Simulation summary

According to PET-OMAD-S (machine-learned potential), a (100)-oriented surface of Ta5Nb (P2/m) (11.4 Å thick) has a surface energy of 2.74 J/m2.

At the revPBE level, a (010)-oriented surface of ordered Si0.75Ge0.25 (Cc) (10.0 Å thick hydrogen-passivated film) shows an ionization potential of 4.07 eV.

According to PBEsol, a (100)-oriented surface of Zr4AgCu (C2/m) (22.7 Å thick) has a work function of 3.87 eV.

According to PBE, Zn replacing Al (ZnAl) in MgAu2Al (P6_3/mmc) (1 in every 8 substituted) has a density of states within about 0.4 eV of the Fermi level of 0.232 states/eV per atom.

According to PBE, a (11-20)-oriented surface of ordered YSc0.5Ga0.5N2 (R3m) (6.6 Å thick) (remark: doubtful: it includes the strain energy of another functional's geometry) has a surface energy of 1.66 J/m2.

At the PBEsol level, Pt3Al (Pm-3m) shows a density of states within about 0.2 eV of the Fermi level of 0.654 states/eV per atom and a mean Fermi velocity of 3.866 10⁵ m/s.

According to rVV10, a sheet of 3R-NbS2 (R3m) (5 layers) has a work function of 6.26 eV.

At the AM05 level, a (010)-oriented surface of ordered W0.5Mo0.5Ge0.5Si1.5 (Amm2) (9.1 Å thick) shows a work function of 4.16 eV.

At the LDA level, ScCdInO4 (R3m) shows a lowest optical phonon at the zone centre (negative if imaginary) of 56.93 cm⁻¹.

According to PBEsol, a (11-20)-oriented surface of MnFeNi (P3m1) (4.9 Å thick) (remark: doubtful) has a density of states within about 0.2 eV of the Fermi level of 1.729 states/eV per atom.

At the revPBE level, a neutral Ge interstitial (Ge_i) in ordered Ge0.375Si0.625 (R3m) (32-atom simulation cell, Si-rich chemical potentials) (remark: doubtful: it includes the strain energy of another functional's geometry) shows a formation energy of 3.69 eV.

According to rev-vdW-DF2, a neutral Cl-on-N antisite (ClN) in ReNCl4 (I4) (24-atom simulation cell, with respect to the elemental phases) has a formation energy of -0.83 eV.

According to PBEsol, the (11-20) surface of NbCrAlC (P-6m2) (6.0 Å film) has a surface energy of 2.75 J/m2.

According to HSE06, Si has a calculated smallest direct gap of 3.341 eV. Experimentally, Si (Fd-3m) has a smallest direct gap of 3.4 eV (diamond, approximate).

According to PBE, a (100)-oriented surface of ordered Mg0.2Hg0.8Te (I-4m2) (4.6 Å thick) (remark: doubtful: it includes the strain energy of another functional's geometry) has a surface energy of 0.16 J/m2.

At the HSE06 level, InAl2P2As (Imm2) shows a calculated band gap of 1.90 eV.